Within r²SCAN, Ge<sub>2</sub>C [P2<sub>1</sub>, monoclinic] is found to have a density of states within about 0.4 eV of the Fermi level of 0.093 states/eV per atom.
Within HSE, a (11-20) slab of TiV<sub>2</sub>NiSi<sub>2</sub> (titanium vanadium nickel silicide) [R-3m, rhombohedral] (d<sub>slab</sub> = 7.4 Å) is found to have a computed band gap of 0.00 eV.
Within r²SCAN+SOC, neutral interstitial Ga in intermetallic Ba<sub>2</sub>Ga<sub>7</sub>Sn [P-4m2, tetragonal] (30 atoms per supercell, pure elements as reference) (remark: doubtful: it includes the strain energy of another functional's geometry) is found to have a formation energy of 1.97 eV.
Within GGA-PBEsol, the (100) surface of Sr2CuWO6 [I4/m] (8.0 Å film) is found to have a net magnetic moment of 0.09 μB per atom.
Neutral Pd on the Ag site in intermetallic FePd<sub>9</sub>Ag<sub>2</sub> [P4/mmm, tetragonal] (24-atom host supercell) was studied in r²SCAN, where its mean outward shift of the defect site's first shell of neighbours equals -0.014 Å and its largest shift of a host atom equals 0.022 Å.
Ca<sub>2</sub>Pd<sub>3</sub>Al<sub>4</sub>Ge (calcium palladium aluminum germanide) [P-4m2, tetragonal] was studied in LDA, where its density of states within about 0.4 eV of the Fermi level equals 0.463 states/eV per atom.
intermetallic Ir<sub>2</sub>CoAl [P3m1, trigonal] was studied in GGA-PBEsol, where its bulk modulus equals 257 GPa.
Within r²SCAN, a (10-10) slab of HfTiSi (hafnium titanium silicide) [P-62m, hexagonal] (d<sub>slab</sub> = 18.0 Å) is found to have a density of states within about 0.2 eV of the Fermi level of 0.706 states/eV per atom.
Within HSE, a (101) slab of intermetallic Pt<sub>2</sub>Pd<sub>3</sub>Cu [P4/mmm, tetragonal] (d<sub>slab</sub> = 10.7 Å) is found to have a computed band gap of 0.00 eV.
Cs<sub>2</sub>As<sub>3</sub> (cesium arsenide) [Fmmm, orthorhombic] was studied in HSE, where its lattice constant a equals 9.799 Å, its lattice constant b equals 10.55 Å and its lattice constant c equals 15.92 Å.
The neutral O vacancy (site 2 of 6) in CuGaSn<sub>3</sub>O<sub>8</sub> (copper gallium tin oxide) [Cm, monoclinic] (26-atom host supercell) was studied in r²SCAN, where its mean outward shift of the defect site's first shell of neighbours equals 0.041 Å and its largest shift of a host atom equals 0.416 Å.
A Sb substitutional on Ti in Ti<sub>2</sub>GaN MAX phase (1 out of 16) was studied in r²SCAN+D3(BJ), where its density of states within about 0.4 eV of the Fermi level equals 0.432 states/eV per atom.
Within HSE12s, CsSmS<sub>2</sub> (cesium samarium sulfide) [R-3m, rhombohedral] is found to have a net magnetic moment of 1.25 μB per atom.
ReMo<sub>2</sub>WB<sub>8</sub> (rhenium molybdenum tungsten boride) [Pm, monoclinic] was studied in LAK, where its density of states within about 0.4 eV of the Fermi level equals 0.236 states/eV per atom.
Within HSE, a Hf substitutional on Ta in Y<sub>3</sub>TaO<sub>7</sub> (yttrium tantalum oxide) [Cmcm, orthorhombic] (1 out of 4) (remark: doubtful) is found to have a net spin moment of the cell of 1 μB.
Within r²SCAN, Cr<sub>6</sub>GaGe (chromium gallium germanide) [Pm-3, cubic] is found to have a density of states within about 0.4 eV of the Fermi level of 0.696 states/eV per atom.